Task: estimate the HSE06 hybrid DFT result for Sc2Ba3O5F2 (I4/mmm, #139) (remark: without LO-TO splitting).
Answer: highest-frequency Γ mode without LO–TO splitting 705 cm^-1

Q: What does r2SCAN meta-GGA give for AlCa4Si3 (Imm2, #44)?
A: The V/N is 24.9 Å^3/atom.

Task: estimate the r2SCAN meta-GGA result for the (10-2) surface of VTcSi4 (P21/m).
Answer: surface formation energy 2.06 J/m2

Task: estimate the r2SCAN meta-GGA result for Dy3NiPd (C2/m).
Answer: shear modulus 27 GPa and Young's modulus (Y) 70 GPa

Q: What does HSE06 hybrid DFT give for Cs4Rb10Si4Te3F24 (R-3m)?
A: The computed smallest direct gap is 3.18 eV and the computed Eg (with SOC) is 2.80 eV.

Q: What does r2SCAN meta-GGA give for Be10Zn3S13 (P6_3, #173)?
A: The vertical energy gap from the conduction band edge to the next band up is 0.06 eV, the minimum energy spacing between the highest and second-highest valence bands near the band edge is 0.00 eV, the minimum eigenvalue of the hole effective-mass tensor is 0.94 m₀, the effective hole mass mh* along the direction of largest mass is 1.50 m₀, the depth of the highest opposite-spin valence state below the valence band maximum is 0.00 eV and the energy separation between the highest and second-highest valence bands at the VBM k-point is 0.00 eV.

Task: estimate the r2SCAN meta-GGA result for ordered Ba2.5Sr0.5MgSi2O8 (C2, #5).
Answer: total magnetic moment per atom 0.00 μ_B/atom

Q: What does r2SCAN meta-GGA give for Nb29Se6S4 (C2/m, #12)?
A: The formation enthalpy is -0.52 eV per atom.